Computed values

formula; case; functional; remark; Hf 4f7/2 core ionization energy (relative to the vacuum level of the surface with no adsorbate, calibrated using one experimental peak) [eV]
clean monoclinic HfO₂(1̄11) slab; "surface Hf atom (bonded to 6 O, and to O of the adsorbate; 0.9 Å below the adsorbate-free surface's top heavy atom; one of 2 alike) beside intact adsorbed CoCp(CO)2, surface coverage 0.76 nm⁻²"; PBEsol ΔSCF on r²SCAN+rVV10 geometries; "its lab check passed, but had no case like this; its calibration, in a metal, may not carry over; less sure, as electrons probably drifted into a level that the hole pulls down; less sure for a transition metal in a compound"; 21.27